Ca2Ni3IrP4 (P-4m2) / r²SCAN / field gradient Vzz (Ca) 0.29 ×10²¹ V/m² / field gradient's asymmetry (Ca) 0.76 / quadrupole coupling size (Ca) 0.288 MHz / highest NQR line (Ca) 0.058 MHz
C18H15Cl3O2 (P-1) / r2SCAN+rVV10 / volume 10.7 Å³/atom
CuAg2Au2Zn (Pmc21) / r²SCAN / interband ε2 (3 eV) 6.1 / interband ε2 (5 eV) 4.4
NaCu2HgCl6 (C2/c) / r2SCAN+U+rVV10 / quadrupole coupling size (Cu) 51.4 MHz / highest NQR line (Cu) 28.9 MHz
GaPO4·H2O (C2/c) / r2SCAN shifted to the HSE06 gap / refractive index at 589 nm (at 44° from c) 1.63 / refractive index at 589 nm (along b) 1.65 / refractive index at 589 nm (at 20° from a) 1.70
Y3Ag3SnSe8 (R-3m) / r2SCAN+rVV10 / plasma frequency 0.45 eV / rms Fermi velocity 2.15 ×10⁵ m/s / resistivity times mean free path 603 ×10⁻¹⁶ Ω m² / lowest plasma frequency 0.36 eV / highest plasma frequency 0.48 eV / resistivity times mean free path along best axis 552 ×10⁻¹⁶ Ω m²
ordered Mg0.5Zn0.5O (Pna21) / r²SCAN / electron mass (along c) 0.32 m_e / electron mass (along b) 0.32 m_e / electron mass (along a) 0.32 m_e
Sr2La2MgTi3O12 (P21/c) / r²SCAN / energy of formation -3.49 eV/atom
double perovskite La2FeCrO6 (P21/c) / r2SCAN+U / elastic constant (C11) 317 GPa / elastic constant (C12) 130 GPa / elastic constant (C13) 138 GPa / elastic constant (C22) 264 GPa / elastic constant (C23) 107 GPa / elastic constant (C33) 297 GPa
C7H10NO6P (P-1) / HSE / computed band gap 4.68 eV
Y3PdSi3 (Imm2) / r²SCAN / nearest neighbours (Pd–Si) 2.33 Å / nearest neighbours (Si–Si) 2.45 Å / nearest neighbours (Y–Si) 2.96 Å
RbLiSnSe2 (C2/m) / r2SCAN+rVV10 shifted to the HSE06 gap / computed onset above band gap 0.46 eV / onset of direct absorption at 10 per μm 2.70 eV / direct absorption at 589 nm 0.78 per μm / efficiency of an ideal solar cell 0.5 μm thick by direct absorption 16.0 %
Sr2Pd4Sb3As (P-4m2) / r²SCAN / states at the Fermi level per eV per atom of its element (Sr 4d) 0.34 / states at the Fermi level per eV per atom of its element (Pd 4d) 0.29 / states at the Fermi level per eV per atom of its element (Sb 5s) 0.043 / states at the Fermi level per eV per atom of its element (Sb 5p) 0.50 / states at the Fermi level per eV per atom of its element (As 4s) 0.050 / states at the Fermi level per eV per atom of its element (As 4p) 0.46
YbPtSb (F-43m) / r²SCAN / reflectance (450 nm) 43 % / reflectance (550 nm) 39 % / reflectance (633 nm) 32 % / reflectance (650 nm) 30 %
Ca2InRuO6 (C2/m) / r²SCAN / electrons per atom (filled shells, O 2p) 5.0 / band centre from the valence band top (filled shells, O 2p) -2.75 eV
SmCo4B (P6/mmm) / r²SCAN / shear modulus 74.5 GPa / Young's modulus 194 GPa / Poisson ratio 0.30 / density 8.76 g/cm³ / hydrostatic bulk modulus 161 GPa / universal anisotropy index 0.07
C4H10N12O2 (Cc) / r2SCAN with spin–orbit coupling / valence spin splitting 0.00 meV / conduction spin splitting 0.00 meV
Y4PtAsTe2 (P2/m) / r2SCAN+rVV10 / mean Bader charge (Y) 1.76 e / mean Bader charge (Pt) -2.30 e / mean Bader charge (As) -1.93 e / mean Bader charge (Te) -1.40 e
Sc3Al5O12 (Ia-3d) / r²SCAN / quadrupole coupling size (O) 0.684 MHz / highest NQR line (O) 0.195 MHz
Ti2NiIr2CuAl2 (P-4m2) / r²SCAN / resistivity times mean free path along worst axis 24.7 ×10⁻¹⁶ Ω m²
Sr3Au5 (Cmcm) / r²SCAN / elastic constant (C11) 69.5 GPa / elastic constant (C12) 33.2 GPa / elastic constant (C13) 35.0 GPa / elastic constant (C22) 63.8 GPa / elastic constant (C23) 24.1 GPa / elastic constant (C33) 51.5 GPa
LaCuGeN (P4/nmm) / r²SCAN / resistivity times mean free path along worst axis 59.1 ×10⁻¹⁶ Ω m²
Cs2K4Mg2O5 (C2/m) / r²SCAN / mean electron mass 0.45 m_e
YScZnIn (F-43m) / r²SCAN (remark: metallic, and in good metals electrons carry most of the heat) / bulk over shear modulus 1.89 / longitudinal sound speed 4.56 km/s / transverse sound speed 2.54 km/s / mean sound speed 2.83 km/s / Debye temperature 298 K / minimum lattice thermal conductivity 0.67 W/(m K)